First-principles data

[r2SCAN] Ru (space group P63/mmc), Ti on Ru's site at the I1 stacking fault on (0001) (remark: not checked against measurements): ΔE_seg (site adjacent to the fault plane, nearest position, negative = segregation favored) = -0.166 eV
[r2SCAN] wurtzite GaN with Sc on 50% of the cation sites, with the dopants filling whole columns along c, stress-free, Ga24Sc24N48 cell (remark: not checked against measurements): open-circuit longitudinal sound velocity along the c axis = 6.88 km s⁻¹
[ωB97M-V//PBE0-D3(BJ) in PySCF] gas-phase reaction IrCl3 + NH3 → IrCl2(NH2) + HCl (remark: not checked against measurements; unsure, as CCSD(T) disagrees): reaction enthalpy ΔH_r at T = 298 K = -6.8 kJ/mol
[PBEsol] polar orthorhombic (Pca21) Hf0.5Zr0.5O2 with Sr on 6.25% of the cation sites and compensating vacancies on 3.12% of the O sites, stress-free, one quasi-random Hf15Zr15Sr2O62 cell, uniform polarization reversal with oxygen crossing the cation planes, through Pbcm (remark: the same calculation in r2SCAN+rVV10 missed its lab check; real films switch at far lower fields): intrinsic E_c from the steepest slope of the path (forward) = 17.2 MV/cm, E_c (intrinsic, max. path slope, backward) = 17.5 MV/cm
[rev-vdW-DF2//r2SCAN+rVV10] monolayer h-BN, reaction HfCl4 → HfCl3* + Cl* (dissociative adsorption), 1.35 nm² cell (remark: r2SCAN+rVV10 missed its lab check on barriers; the saddle may be that of another motion): activation energy from the adsorbed state = 2.56 eV, TS energy relative to isolated reactants = 2.16 eV, reverse barrier = 0.16 eV, overall reaction barrier, taken as the largest uphill energy difference from any earlier to any later state = 2.56 eV
[ωB97M-V//ωB97X-D3(BJ)] gas-phase dissociative ionization e⁻ + PGMEA → CH3CHOC(O)CH3⁺ + CH2OMe + 2 e⁻, parent molecule: 1-methoxy-2-propyl acetate: 0 K thermochemical limit for the reaction = 10.14 eV
[B2GP-PLYP-D3(BJ)//ωB97X-D3(BJ)] gas-phase DI channel e⁻ + TeOF3 → 2e⁻ + TeOF2⁺ + F (remark: not checked against measurements): 0 K thermochemical limit for the reaction = 12.87 eV
[r2SCAN] amorphous InGaZnO4 of low density (4.75 g/cm³), O atom (bonded to 2 In and 1 Ga; 2.84 Å from the defect) at an O vacancy holding one H (charge -1; as H on metal; the missing O was bonded to 2 In and 1 Zn; nearest metals Zn at 1.8 Å, In at 2.3 Å, In at 2.3 Å, Ga at 3.2 Å and Ga at 3.7 Å) (remark: not checked against measurements; a learned potential made the glass; metals trap two of the electrons, and in HSE06 such forms are almost never as stable as charge +1; without the cell's charged background, about 0.2 eV higher per unit of positive charge; with the core hole its sign may differ): O 1s binding energy shift without final-state effects, relative to the O average in the defect-free film = -0.25 eV, initial-state O 1s core-level shift (CLS) from the same atom's binding energy in the pristine structure = -0.07 eV
[RPBE//r2SCAN+rVV10] rearranged form of bare β-Ga2O3(010), after replacing 10.2 O per nm² by 2 F each, removal of one surface atom as GaF3(g), 1.37 nm² cell (remark: not checked against measurements; a rebuilt layer, which a real surface needn't reach; an upper bound): E_removal (easiest site found, any ligands from the surface) = 1.13 eV
[optB88-vdW//r2SCAN+rVV10] Si(100)-(2×1):H with one H per dimer atom, reaction Si-H* + BCl3 → Si-Cl* + BHCl2, 1.18 nm² cell (remark: not checked against measurements): final-state energy with products adsorbed, relative to reactants at infinite separation = -0.42 eV, reaction energy to the fully separated products, referenced to the separated reactants = -0.27 eV, desorption energy E_des of the gas-phase product = 0.16 eV
[HISS] missing O atom near the interface of amorphous Al2O3 with amorphous InGa3Zn2O8, 2.8 Å into the amorphous InGa3Zn2O8 from interface 2, at a site bonded to 3 Ga + 1 Zn, Fermi level at the VBM of amorphous InGa3Zn2O8, against O2 molecules (remark: one site in one model; a lower structure may be missing; not checked against measurements): formation energy (q = +2) = -3.40 eV
[r2SCAN] amorphous InGaO_x (In/Ga = 3/1), In atom (bonded to 5 O and 1 H; to 5 O without the defect; 2.18 Å from the defect) at interstitial H (charge -1; as H on metal; nearest metals In at 1.8 Å, In at 2.2 Å, In at 2.5 Å, In at 3.0 Å and In at 3.1 Å) (remark: not checked against measurements; a learned potential made the glass; usually not the lowest form at this charge; without the cell's charged background, about 0.2 eV higher per unit of positive charge; with the core hole its sign may differ): In 1s binding energy shift without final-state effects, relative to the In average in the defect-free film = -0.35 eV, initial-state In 1s core-level shift (CLS) from the same atom's binding energy in the pristine structure = -0.04 eV
[scalar-relativistic r2SCAN] an isolated pair of neutral Rb and Re atoms, lowest electronic state found, relative to the separate atoms (remark: not checked against measurements): energy relative to the separated atoms at R = 0.8 Å = 583.6 eV, energy relative to the separated atoms at R = 0.9 Å = 362.4 eV, energy relative to the separated atoms at R = 1 Å = 228.5 eV
[PBEsol ΔSCF on r2SCAN+rVV10 geometries] bare α-Al2O3(0001), C atom (bonded to H and 2 C) of intact adsorbed hexafluoroacetylacetone (enol), coverage 0.73 per nm² (remark: not checked against measurements; at best metastable, as a reacted form is lower; a bond of the surface opens): chemical shift ΔE_b of the C 1s binding energy relative to the C site bonded to H and 2 C in gas-phase hfacH = -1.68 eV
[PBE0-D3(BJ)//ωB97X-D3(BJ)] the gas-phase silylation Al(CH3CH(CH3)O)(CH3)2 + SiH4 → Al(CH3CH(CH3)O)(SiH3)(CH3) + CH4 (remark: not checked against measurements): activation enthalpy at 298 K relative to the separated reactants on the singlet surface = 122.5 kJ/mol
[r2SCAN+rVV10//rev-vdW-DF2] the reaction PF* → F* + P* on Mo/N-terminated β-Mo2N(001) (remark: the same calculation in rev-vdW-DF2 missed its lab check; the saddle is mainly another motion than the bond's breaking): activation energy from the adsorbed reactant = 0.40 eV